gaseous MoCl5(NHMe), name: pentachloro(methylamido)molybdenum by ωB97M-V//ωB97X-D3(BJ) → Mo 4d contribution to the orbital occupied by the extra electron at the optimized anion geometry 64 %, Cl 3p contribution to the orbital occupied by the extra electron at the optimized anion geometry 30 %, RMS orbital radius of the additional electron in the relaxed negative ion 1.7 angstrom
gaseous MoCl5(NMe3), name: pentachloro(trimethylamine)molybdenum by ωB97M-V//ωB97X-D3(BJ) → Mo 4d contribution to the orbital occupied by the extra electron at the optimized anion geometry 66 %, Cl 3p contribution to the orbital occupied by the extra electron at the optimized anion geometry 31 %, RMS orbital radius of the additional electron in the relaxed negative ion 1.7 angstrom
gaseous MoO2(OEt), name: ethoxodioxomolybdenum by ωB97M-V//ωB97X-D3(BJ) → Mo 4d contribution to the orbital occupied by the extra electron at the optimized anion geometry 62 %, Mo 5s contribution to the orbital occupied by the extra electron at the optimized anion geometry 26 %, O 2p contribution to the orbital occupied by the extra electron at the optimized anion geometry 10 %, RMS orbital radius of the additional electron in the relaxed negative ion 1.6 angstrom
gaseous MoOBr3, name: tribromooxomolybdenum by ωB97M-V//ωB97X-D3(BJ) → Mo 4d contribution to the orbital occupied by the extra electron at the optimized anion geometry 64 %, Br 4p contribution to the orbital occupied by the extra electron at the optimized anion geometry 29 %, O 2p contribution to the orbital occupied by the extra electron at the optimized anion geometry 4 %, RMS orbital radius of the additional electron in the relaxed negative ion 1.8 angstrom